When the Sr3As2(010) surface (Immm) (6.0 Å film) is calculated with DFT-HSE06, the computed minimum direct band gap is 0.956 eV.

When Co3Cu (P-6m2) is calculated with DFT-PBEsol, the net spin moment is 1.13 μB per atom.

When YRhAu2 (I-4m2) is calculated with PET-MAD-S 1.6 (machine-learned potential), the wavenumber of the lowest-lying optical phonon at the Brillouin zone centre (negative if imaginary) is 89.53 cm⁻¹.

We ran DFT-r2SCAN on the NiAgCu3(11-20) surface (R3m) (6.5 Å film) and found that its mean NN distance is 2.448 Å, its film thickness (nucleus to nucleus) is 5.847 Å and its minimum distance between any two atoms is 2.319 Å.

We ran DFT-PBEsol on NbFe4B2 (Cmmm) and found that its DOS within ~0.2 eV of E_F is 0.852 states/eV per atom, its shear modulus (VRH average) is 191.5 GPa, its polycrystalline Young's modulus (Hill) is 477.0 GPa, its Poisson's ratio ν_H in the Hill approximation is 0.246, its isotropic aggregate V_P is 8.257 km/s and its transverse acoustic velocity v_T in polycrystalline form is 4.794 km/s.

When Nb3Au2 (I4/mmm) is calculated with LDA (VWN), the DOS within ~0.4 eV of E_F is 0.657 states/eV per atom.

We ran MACE-MPA-0 (machine-learned potential) on the neutral Sc_In defect in ScInN2 (C2/c) (32-atom cell, from the pure elements) and found that its formation energy E_f is -4.57 eV.

When a neutral In vacancy in InGaF6 (P-31c) (48-atom cell) is calculated with DD-r2SCANH (remark: doubtful), the computed width of the largest electronic gap close to E_F is 6.081 eV.

We ran optPBE-vdW on a (101) film of PdAuAl4 (about 14 Å thick ({111} on the underlying cubic axes)) and found that its work function φ is 4.47 eV.

When Mg substituting for Zn in Hf4ZnN3 (P63/mmc) (1 in 6) is calculated with r2SCAN+rVV10, the ΔE_sub is 0.67 eV.

We ran BEEF-vdW on the RuCo4Ni2(100) surface (I4mm) (5.0 Å film) (remark: doubtful: the cells may differ in a second way, such as a distortion that only some of them made, so their differences needn't come from the stated change) and found that its DOS within ~0.2 eV of E_F is 1.376 states/eV per atom, its spin polarization P close to the Fermi level is -51.80 % and its max. atomic spin moment m_s is 1.843 μ_B.

When Na2Li2SrP2 (R-3m) is calculated with DD-r2SCANH, the computed width of the largest electronic gap close to E_F is 2.277 eV and the computed E_gap (HOMO-LUMO) is 2.277 eV.